{"compound": "zinc-blende gallium(III) phosphide", "system": "Ga vacancy, net charge -3 e", "method": "PBEsol", "remark": "from a small supercell, whose images affect the defect strongly; a lower structure may have been missed; this charge state may not be the stable one", "vacancy–P distance (4 nearest P atoms) [Å]": 2.10}